DFT (r2SCAN) run on TlHfF5 (space group P21/c) finished: energy of formation = -3.52 eV per atom
DFT (r2SCAN) run on La3Mg4Rh4(121) slab (space group Immm) finished: surface energy = 0.90 J/m²
DFT (r2SCAN) run on Cs16Hg7SnI8Br24 (space group Cm), (010) surface (remark: perhaps lowered by a distortion) finished: surface energy = 0.30 J/m²
hybrid DFT (HSE06) run on BaCa2Si3O9 (space group P-1) finished: calculated band gap = 6.51 eV
r2SCAN+rVV10 run on monoclinic GaAlO3 (space group C2/m) finished: energy of formation = -2.73 eV per atom
RPBE run on Hf2Sb3Te(20-1) slab (space group Cm) (remark: on the Sb side of (20−1), next to Hf) finished: barrier to splitting gaseous H2 in RPBE = 0.72 eV, transition-state energy for splitting H2 in RPBE = 0.72 eV
the study of a defect (r2SCAN, against HSE06's band edges) run on LaBiO4 (space group C2/c), Se interstitial finished: defect's formation energy in mid-gap, under the growth that favours it = 2.53 eV, interstitial's formation energy in mid-gap, from its element = -1.38 eV
r2SCAN+rVV10 run on zinc silicofluoride (space group R-3) finished: elongation of the equilibrium shape = 1.1, flatness of the equilibrium shape = 1, share of the equilibrium shape on its main form of face = 90 %, mean surface energy of the equilibrium shape = 0.59 J/m², formation energy of a 5 nm particle = -3.097 eV per atom, sphericity of the equilibrium shape = 0.84
r2SCAN+U run on magnesium manganese orthosilicate olivine finished: bulk modulus = 129 GPa
r2SCAN+rVV10 run on AgAlSeS(11-1) slab (space group Cc) finished: surface energy = 0.61 J/m²
DFT (r2SCAN) run on Zr4SiN2 (space group Cmcm) finished: volume = 15.4 Å³ per atom
hybrid DFT (HSE06) run on Mo3Co3N (space group Fd-3m) finished: calculated band gap = 0.00 eV
DFT (r2SCAN) run on Ga3SiCN3 (space group Pmn21), (110) surface finished: surface energy = 2.10 J/m²
DFT (r2SCAN) run on Ti2PdCu2 (space group Immm) finished: bulk modulus = 152 GPa
hybrid DFT (HSE06) run on Bi2Al4O9 (space group Pbam) finished: calculated least direct gap = 4.10 eV, calculated band gap with spin-orbit coupling = 3.92 eV
G0W0 from r2SCAN run on CdSiN2 (space group Pna21), start: r²SCAN finished: least direct gap by G0W0 from r2SCAN = 3.64 eV, excess of the least direct gap over the band gap by G0W0 from r2SCAN = 0.55 eV
r2SCAN+rVV10 run on orthorhombic calcium tin oxide finished: density = 5.60 g/cm³, energy above competing phases = -31 meV/atom, cohesive energy = 5.42 eV/atom [measured: density = 5.572 g/cm³ (perovskite type, X-ray cell volume)]
r2SCAN+rVV10 run on ThSi (space group Pnma) finished: net moment = 0.00 μB per atom
DFT (r2SCAN) run on BaMg2O3 (space group Cmc21), no spin finished: density = 4.31 g/cm³, cohesive energy = 5.14 eV/atom
DFT (r2SCAN) run on AgSb2 (space group C2/c) finished: calculated band gap = 0.00 eV
DFT (r2SCAN) run on Ba3Al2Si2 (space group Immm) finished: density = 3.91 g/cm³, energy above competing phases = -21 meV/atom, cohesive energy = 3.69 eV/atom, states at Fermi level = 0.39 per eV per atom
HSEsol run on Ba8CrRh7F40 (space group P-1) finished: energy of formation = -2.90 eV per atom
DFT (r2SCAN) run on ZnBeO2(110) slab (space group Pna21) finished: surface energy = 1.33 J/m²
band alignment in G0W0 (on r2SCAN's bands) run on Rb2W(O2)4(010) slab (space group P21/c) (remark: about 0.6 eV less on a face of like energy) finished: ionisation energy by G0W0 = 7.29 eV, electron affinity by G0W0 at the most stable face = 1.79 eV
an optimally tuned hybrid with spin-orbit coupling run on TiNbSbO6 (space group P-1) finished: calculated band gap = 3.70 eV
r2SCAN+rVV10 run on La11Ni4Ag9 (space group Cmmm) finished: elongation of the equilibrium shape = 1.02, flatness of the equilibrium shape = 1.055, share of the equilibrium shape on its main form of face = 25 %, mean surface energy of the equilibrium shape = 1.07 J/m², formation energy of a 5 nm particle = -0.053 eV per atom, sphericity of the equilibrium shape = 0.95
DFT (r2SCAN) run on LiIr4Al3(116) slab (space group I4/mmm) finished: work function = 4.52 eV
DFT (r2SCAN) run on Ca3Mg (space group P4/mmm) finished: bulk modulus = 21 GPa
r2SCAN+U run on LuZnFeO4(10-14) slab (space group R3m) finished: surface energy = 1.34 J/m²
r2SCAN+rVV10 run on AgHg2AlSe4 (space group I-42m) finished: calculated least direct gap = 0.43 eV
DFT (r2SCAN) run on AlHf4N3 (space group P63/mmc), neutral N monovacancy, N-rich regime finished: defect formation energy = 3.59 eV
HSE06, as a correction to r2SCAN+rVV10 run on Pb3SnTe4(110) slab (space group P4/mmm) (remark: about 1.0 eV more on a face of like energy) finished: ionisation energy by HSE06 = 4.26 eV, electron affinity by HSE06 at the most stable face = 3.62 eV